r²SCAN run on NaYbS2 [R-3m], (10-11) surface, ending in half a plane of Na over S finished: tensile surface stress averaged over directions = 0.2 N/m
r²SCAN run on RhGa0.767In0.233 [Pm-3m, no. 221], random solid solution finished: mixing energy = 32.3 meV/atom, interaction parameter = 0.361 eV per shared site, density = 10.67 g/cm³, volume above Vegard's law = 0.5 %
r²SCAN+rVV10 with HSE06 band edges run on monoclinic F10 Sr1 Te2 [C2/c, no. 15] (remark: only lower bounds) finished: n type limit below conduction band = 2.44 eV
r²SCAN+rVV10 with HSE06 band edges run on orthorhombic ordered Hg0.5Cd0.5S [Pna21, no. 33], native S interstitial (S(i)) finished: transition level above valence band (+2/+1) = 0.43 eV, transition level below conduction band (+2/+1) = 0.90 eV, transition level above valence band (+1/0) = 0.57 eV, transition level below conduction band (+1/0) = 0.76 eV
r²SCAN+rVV10 run on monoclinic Cu1 I1 Te2 [P21/c, no. 14], (10-2) face, CuI termination above Te, from the bulk band edges finished: ionization energy = 5.60 eV
r²SCAN run on orthorhombic Ni3 S8 Ta2 [Pbam, no. 55], (110) face, Ni termination above S, S and Ta finished: outer atoms move out from slab middle (Ni) = -0.13 Å
r²SCAN with HSE06 band edges run on Ba4SrO5 [I4/m], Li on Sr's site finished: transition level above valence band (+1/-1) = 0.59 eV, transition level below conduction band (+1/-1) = 2.90 eV
r²SCAN with HSE06 band edges run on Bi2NdO4I [P4/mmm], substitutional cobalt impurity at the neodymium site, defect formation energy minimized over growth conditions (remark: further charges may be stable) finished: formation energy with Fermi level at valence band top (charge +2) = 2.81 eV, formation energy with Fermi level at valence band top (charge +1) = 2.25 eV, formation energy with Fermi level at valence band top (charge 0) = 2.77 eV, formation energy with Fermi level at valence band top (charge -1) = 3.55 eV
r²SCAN run on ScAgGe [P-62m], (0001) surface, ending in Ag3Ge2 over Sc3Ge finished: work function = 4.72 eV
r²SCAN+rVV10 run on tetragonal Bi2 O2 Sr5 [P4/mmm, no. 123], (001) face, a half-occupied layer of Bi termination above 2 Sr finished: filled surface states above valence top = 0.24 eV, empty surface states below conduction bottom = 0.22 eV, tensile surface stress averaged over directions = 0.3 N/m
r²SCAN run on quartz (SiO2) [P3221, no. 154], complex of a C-on-O substitution and a missing O atom (CO–VO) (remark: C_O–v_O(0) has rearranged away from the named sites) finished: binding energy (positive if they attract) (C_O(0) + v_O(0) → C_O–v_O(0)) = 1.06 eV
r²SCAN run on orthorhombic Au2 Ca1 Ga4 Y1 [Amm2, no. 38], (011) face, a half-occupied layer of Ca termination above Y finished: work function = 2.76 eV